First-principles data

Ge(100)-(2×1):Cl with Cl–Ge–Ge–Cl dimers, C atom (in C8H24HfN4; bonded to 3 H and N; C-N 1.45 Å; one of 6 alike) of reacted Hf(NMe2)4 (turned into C8H24ClHfN4 (with Cl from the slab, on Ge)), coverage 0.78 per nm² by r2SCAN ΔSCF on r2SCAN+rVV10 geometries (remark: its lab check passed, but had no case like this; other products may be lower) -> binding energy Eb of the carbon 1s level with respect to the vacuum level of the surface without adsorbates (calibrated to one measured line) 290.75 eV